crystal & symmetry & system & method & remark & result \\
\hline
amorphous SiO2 surface model (OH coverage = 4.1 nm⁻²) & - & band of the Si-O stretch of OH bonded to Si (mixed with the motion of the slab's own bonds; the higher in wavenumber of 2 such; one mode per cell) at the reacting site before the step O-H* + O-HfCl3* → (O)2HfCl2* + HCl (earlier: HfCl4 binds at O-H and loses Cl as HCl), 1.5 nm² cell & PBEsol & not checked against measurements; one small patch, and a learned potential made the glass; rough, from few k-points & IR band intensity per simulation cell (sum over both field directions parallel to the surface) 210 km/mol \\
NiAl & Pm-3m & interstitial Al & r2SCAN & not checked against measurements; its lowest form is Al on Ni's site plus Ni interstitial; a lower path may exist & migration activation volume -0.2 Å³; ν0 (Vineyard) 6.4 THz; magnitude of the unstable-mode frequency at the saddle point 1.3 THz \\
formation of RhF5* and HF* from RhF6* and H* on the Si-terminated (011) facet of MnP-type RhSi (b < a < c setting) & - & - & rev-vdW-DF2 & this method puts whole depositions too far uphill & reaction energy with each species adsorbed separately -1.18 eV \\
anatase TiO2 with 1 Hf for Ti in 8 formula units & - & (001) film at -2% biaxial strain, space group P-42m, the ideal anatase cell's axes a ≤ b, single domain at 0 K and fixed strain & PBEsol & the same calculation in r2SCAN+rVV10 missed its lab check; its symmetry isn't settled & secant permittivity along the film normal between ±1 MV/cm 26.4; change in out-of-plane polarization from 0 to 1 MV/cm 2.25 μC cm⁻²; out-of-plane Wst at 1 MV/cm 1.12 J/cm³ \\